adsorbate-free W(110) against non-crystalline Si$_3$N$_4$ with 4.3 NH$_2$ and 4.3 NH per square nanometre, initial uptake of HfCl4 after the inhibitor iodoethane (100 Pa; a full layer wherever it stays), precursor supplied at 10 Pa by transition-state theory on rev-vdW-DF2//r2SCAN+rVV10 (no better than guessing on published processes) (remark: this method missed its lab check on sticking probabilities; first steps on ideal surfaces, not a film's selectivity; one patch of a glass that a learned potential made; the limits are for a further step that takes 1 s or no time; the slab has a lower form; this approach missed its lab check on selectivity; uptake on Si3N4 may be too high; uptake on W(110) is rough) => lower limit of log_10[R$_{uptake}$(W(110))/R$_{uptake}$(Si$_3$N$_4$)] at 150 °C -17.9, lower limit of log_10[R$_{uptake}$(W(110))/R$_{uptake}$(Si$_3$N$_4$)] at 250 °C -17.9, lower limit of log_10[R$_{uptake}$(W(110))/R$_{uptake}$(Si$_3$N$_4$)] at 350 °C -17.9, upper bound of log_10(r_W(110)/r_Si$_3$N$_4$), r = uptake rate, at 150 °C -5.0, upper bound of log_10(r_W(110)/r_Si$_3$N$_4$), r = uptake rate, at 250 °C -4.9, upper bound of log_10(r_W(110)/r_Si$_3$N$_4$), r = uptake rate, at 350 °C -4.8